* LaCu2Al3 (P6/mmm, no. 191): r2SCAN, from the Fermi surface mean plasma frequency 4.47 eV
* MnRhGe (Ima2): r2SCAN, from the Fermi surface mean plasma frequency 2.58 eV
* LiNi4Ge2 (P4_2/mnm, no. 136): r2SCAN, from the Fermi surface mean plasma frequency 4.20 eV
* Ni3Cu2Al (P-3m1, no. 164): PBEsol, from the Fermi surface mean plasma frequency 3.38 eV
* ScNi2Ga (P6_3/mmc, no. 194): r2SCAN, from the Fermi surface mean plasma frequency 4.85 eV
* MnIr3 (I4/mmm, no. 139): r2SCAN, from the Fermi surface mean plasma frequency 5.24 eV
* Fe7Al12 (P-1, no. 2): r2SCAN, from the Fermi surface mean plasma frequency 1.60 eV
* ScCu3Al2 (P-3m1): r2SCAN, from the Fermi surface mean plasma frequency 5.39 eV
* PdAl2 (Fm-3m, no. 225): r2SCAN, from the Fermi surface mean plasma frequency 8.55 eV
* YAl2 (Cmmm): r2SCAN, from the Fermi surface mean plasma frequency 4.05 eV
* Mn3Ge5 (P-4n2, no. 118): r2SCAN, from the Fermi surface mean plasma frequency 2.05 eV
* Er2MnIr3 (P63/mmc): r2SCAN, from the Fermi surface mean plasma frequency 1.71 eV
* TiAl2 (Cmmm, no. 65): r2SCAN, from the Fermi surface mean plasma frequency 3.54 eV